## gas-phase reaction BCl2(OMe) → BCl(OMe) + Cl
ωB97M-V//PBE0-D3(BJ) results
remark: not checked against measurements
bond strength as the dissociation enthalpy at T = 298 K: 511.1 kJ mol⁻¹
Gibbs free energy change of the reaction at 298 K and 1 bar: 470 kJ mol⁻¹
Gibbs free energy change of the reaction at 500 K and 1 bar: 441 kJ mol⁻¹
Gibbs free energy change of the reaction at 700 K and 1 bar: 412 kJ mol⁻¹

## the gas-phase reaction Cr(acnac)3 → Cr(acnac)2 + acnac, acnac: 4-methylamino-3-penten-2-onato
PBE0-D3(BJ) results
remark: not checked against measurements
bond strength as the dissociation enthalpy at T = 298 K: 285.9 kJ mol⁻¹
entropy of reaction at 298 K and 1 bar: 241 J/(mol K)